{"formula": "4-layer stack of H-MoTe2 in AbA BcB CaC AcA stacking", "case": "anion positions in capital letters, lowest atomic plane first", "xc": "r2SCAN+rVV10", "remark": "not checked against measurements", "layer 1 contribution to the CBM (layers counted from the bottom) [%]": 26, "layer 2 contribution to the CBM (layers counted from the bottom) [%]": 39, "layer 3 contribution to the CBM (layers counted from the bottom) [%]": 25, "layer 4 contribution to the CBM (layers counted from the bottom) [%]": 10}
{"formula": "a 4-layer stack of WS2 in AbA CaC AbA BcB stacking", "case": "sites lettered from the bottom, anions in capitals", "xc": "rev-vdW-DF2 with spin-orbit coupling", "remark": "not checked against measurements", "layer 1 contribution to the CBM (layers counted from the bottom) [%]": 16, "layer 2 contribution to the CBM (layers counted from the bottom) [%]": 48, "layer 3 contribution to the CBM (layers counted from the bottom) [%]": 28, "layer 4 contribution to the CBM (layers counted from the bottom) [%]": 7}
{"formula": "4-layer MoSe2 slab with the stacking sequence AbA BcB CbC BaB", "case": "anion positions in capital letters, lowest atomic plane first", "xc": "r2SCAN+rVV10", "remark": "not checked against measurements", "layer 1 contribution to the CBM (layers counted from the bottom) [%]": 19, "layer 2 contribution to the CBM (layers counted from the bottom) [%]": 38, "layer 3 contribution to the CBM (layers counted from the bottom) [%]": 34, "layer 4 contribution to the CBM (layers counted from the bottom) [%]": 9}
{"formula": "4-layer stack of BN in Ab Bc Ab Ba stacking", "case": "anion positions in capital letters, lowest atomic plane first", "xc": "r2SCAN+rVV10", "remark": "not checked against measurements", "layer 1 contribution to the CBM (layers counted from the bottom) [%]": 8, "layer 2 contribution to the CBM (layers counted from the bottom) [%]": 48, "layer 3 contribution to the CBM (layers counted from the bottom) [%]": 34, "layer 4 contribution to the CBM (layers counted from the bottom) [%]": 11}
{"formula": "4 ML MoS2 film with an AbA-CaC-AbA-BcB stacking pattern", "case": "anion positions in capital letters, lowest atomic plane first", "xc": "rev-vdW-DF2 with spin-orbit coupling", "remark": "not checked against measurements", "layer 1 contribution to the CBM (layers counted from the bottom) [%]": 16, "layer 2 contribution to the CBM (layers counted from the bottom) [%]": 48, "layer 3 contribution to the CBM (layers counted from the bottom) [%]": 29, "layer 4 contribution to the CBM (layers counted from the bottom) [%]": 7}
{"formula": "4-layer stack of GaSe in AbbA BccB CaaC AbbA stacking", "case": "anion positions in capital letters, lowest atomic plane first", "xc": "r2SCAN+rVV10", "remark": "not checked against measurements", "layer 1 contribution to the CBM (layers counted from the bottom) [%]": 22, "layer 2 contribution to the CBM (layers counted from the bottom) [%]": 33, "layer 3 contribution to the CBM (layers counted from the bottom) [%]": 29, "layer 4 contribution to the CBM (layers counted from the bottom) [%]": 16}